First-principles data

Compound & Case & Method & Remark & Average distance between the defect Si and its 2 neighbouring P atoms in a supercell of 64 lattice sites sampled at a single k-point [angstrom] & ⟨d(P–P)⟩ over 3 P neighbors of the defect P (64-site cell, single k-point) [angstrom] \\
\hline
InP (indium phosphide) & silicon-phosphorus pair (SiIn–PIn), Cs geometry, charge q = +1 & PBEsol at r2SCAN's lattice & the defect has a further local mode, which wasn't calculated; further local modes may be missing & 2.272 & 2.308 \\